{"compound": "BaLa2WO7", "space_group": "P21/c, no. 14", "method": "r²SCAN+rVV10", "crystallographic density D_x [g/cc]": 7.41, "signed distance to the hull of all other phases (positive above) [meV/atom]": -34, "energy of cohesion [eV atom⁻¹]": 6.89}
{"compound": "WMoB4", "space_group": "Pmmn", "method": "r2SCAN", "crystallographic density D_x [g/cc]": 9.38, "signed distance to the hull of all other phases (positive above) [meV/atom]": 52, "energy of cohesion [eV atom⁻¹]": 6.75, "D(E_F) [per eV per atom]": 0.11}
{"compound": "MgPdAs", "space_group": "I4/mmm", "method": "r2SCAN", "crystallographic density D_x [g/cc]": 6.04, "signed distance to the hull of all other phases (positive above) [meV/atom]": 249, "energy of cohesion [eV atom⁻¹]": 3.28, "D(E_F) [per eV per atom]": 0.21}
{"compound": "LiMg4Pd4GeSb3", "space_group": "R3m", "method": "r²SCAN+rVV10", "crystallographic density D_x [g/cc]": 6.55, "signed distance to the hull of all other phases (positive above) [meV/atom]": 36, "energy of cohesion [eV atom⁻¹]": 3.62, "D(E_F) [per eV per atom]": 0.35}
{"compound": "CsSbTe4", "space_group": "P21/c, no. 14", "method": "r²SCAN+rVV10", "crystallographic density D_x [g/cc]": 5.00, "signed distance to the hull of all other phases (positive above) [meV/atom]": 66, "energy of cohesion [eV atom⁻¹]": 2.63}
{"compound": "PtGa4", "space_group": "Im-3m, no. 229", "method": "revTPSS", "crystallographic density D_x [g/cc]": 8.12, "D(E_F) [per eV per atom]": 0.53}
{"compound": "Sc4Sb3Se", "space_group": "Cmmm, no. 65", "method": "r2SCAN", "crystallographic density D_x [g/cc]": 5.35, "signed distance to the hull of all other phases (positive above) [meV/atom]": 15, "energy of cohesion [eV atom⁻¹]": 4.58, "D(E_F) [per eV per atom]": 0.29}
{"compound": "MgHgZnP2", "space_group": "I41/acd", "method": "r2SCAN", "crystallographic density D_x [g/cc]": 5.50, "signed distance to the hull of all other phases (positive above) [meV/atom]": 152, "energy of cohesion [eV atom⁻¹]": 2.36}
{"compound": "Hf2Ti2N3", "space_group": "C2/m, no. 12", "method": "r2SCAN", "crystallographic density D_x [g/cc]": 9.78, "signed distance to the hull of all other phases (positive above) [meV/atom]": 0, "energy of cohesion [eV atom⁻¹]": 6.95, "D(E_F) [per eV per atom]": 0.42}
{"compound": "Y4Si3", "space_group": "I-43d, no. 220", "method": "HSE06", "crystallographic density D_x [g/cc]": 4.31, "signed distance to the hull of all other phases (positive above) [meV/atom]": 15}
{"compound": "Ti4Ta4Fe15Si9", "space_group": "F-43m, no. 216", "method": "r2SCAN", "crystallographic density D_x [g/cc]": 8.61, "signed distance to the hull of all other phases (positive above) [meV/atom]": 152, "energy of cohesion [eV atom⁻¹]": 5.42, "D(E_F) [per eV per atom]": 0.29}
{"compound": "Cs2Hf(O2)F4", "space_group": "C2, no. 5", "method": "r²SCAN+rVV10", "crystallographic density D_x [g/cc]": 5.19, "signed distance to the hull of all other phases (positive above) [meV/atom]": 146, "energy of cohesion [eV atom⁻¹]": 4.98}
{"compound": "CaTiWFeCoAs3", "space_group": "P3m1, no. 156", "method": "r2SCAN", "crystallographic density D_x [g/cc]": 7.38, "energy of cohesion [eV atom⁻¹]": 4.73}
{"compound": "Y2InThN2", "space_group": "P63/mmc, no. 194", "method": "PBEsol", "crystallographic density D_x [g/cc]": 7.86, "signed distance to the hull of all other phases (positive above) [meV/atom]": 40, "D(E_F) [per eV per atom]": 0.29}
{"compound": "Sc6ReRu7Sn2", "space_group": "R-3m, no. 166", "method": "r2SCAN", "crystallographic density D_x [g/cc]": 8.91, "energy of cohesion [eV atom⁻¹]": 5.60, "D(E_F) [per eV per atom]": 0.741}
{"compound": "r-BS", "space_group": "R-3m", "method": "r2SCAN", "crystallographic density D_x [g/cc]": 2.46, "energy of cohesion [eV atom⁻¹]": 5.05}
{"compound": "Zr7Ti2O9", "space_group": "P-62m, no. 189", "method": "r²SCAN+U", "crystallographic density D_x [g/cc]": 6.55, "signed distance to the hull of all other phases (positive above) [meV/atom]": 49, "D(E_F) [per eV per atom]": 0.01}
{"compound": "NaLi11P4", "space_group": "P3m1, no. 156", "method": "r²SCAN+rVV10", "crystallographic density D_x [g/cc]": 1.52, "signed distance to the hull of all other phases (positive above) [meV/atom]": 13, "energy of cohesion [eV atom⁻¹]": 2.82}
{"compound": "InAl3Sb4", "space_group": "P3m1, no. 156", "method": "r²SCAN+rVV10", "crystallographic density D_x [g/cc]": 4.65, "signed distance to the hull of all other phases (positive above) [meV/atom]": 20, "energy of cohesion [eV atom⁻¹]": 3.34}
{"compound": "Na2ScIn3Te6", "space_group": "R-3m, no. 166", "method": "r²SCAN+rVV10", "crystallographic density D_x [g/cc]": 5.67, "signed distance to the hull of all other phases (positive above) [meV/atom]": 22, "D(E_F) [per eV per atom]": 0.15}
{"compound": "LaRu2Al2B", "space_group": "P4/mmm, no. 123", "method": "r2SCAN", "crystallographic density D_x [g/cc]": 6.69, "signed distance to the hull of all other phases (positive above) [meV/atom]": -28, "energy of cohesion [eV atom⁻¹]": 5.66, "D(E_F) [per eV per atom]": 0.32}
{"compound": "Ba2CrO4", "space_group": "Pnma", "method": "r²SCAN+U", "crystallographic density D_x [g/cc]": 5.47, "signed distance to the hull of all other phases (positive above) [meV/atom]": -24}
{"compound": "chromium orthoniobate", "space_group": "C2/m, no. 12", "method": "r²SCAN+U", "crystallographic density D_x [g/cc]": 4.62, "signed distance to the hull of all other phases (positive above) [meV/atom]": -19}
{"compound": "Gd3Mg2AlSi2O12", "space_group": "I41/acd, no. 142", "method": "r2SCAN", "crystallographic density D_x [g/cc]": 5.82, "signed distance to the hull of all other phases (positive above) [meV/atom]": -11, "energy of cohesion [eV atom⁻¹]": 6.54}